Computed values

Ba2MnSiO6 in Pmc2_1 was studied in r²SCAN+U, where its density equals 4.93 g/cm³ and its energy above competing phases equals 69 meV/atom.
Within r²SCAN fit to orders, K2HgPdF6 in P2_1/c (transition: Néel) is found to have a Curie-Weiss temperature by the fit to orders of -155 K, a magnon bandwidth by the fit to orders of 30 meV and a magnon speed by the fit to orders of 19.7 km/s.
Within DFT-PBE, hexagonal V5Si3 is found to have a density of 5.31 g/cm³, an energy above competing phases of 53 meV/atom, a cohesive energy of 5.61 eV/atom and a states at Fermi level of 0.91 per eV per atom. When V5Si3 (P63/mcm) is measured, the density is 5.27 g/cm³ (hexagonal, Mn5Si3 type, phase marked (C) in the table).
Within DFT-r2SCAN, CaO2 in P6_3/mmc is found to have a net moment of 0.00 μB per atom.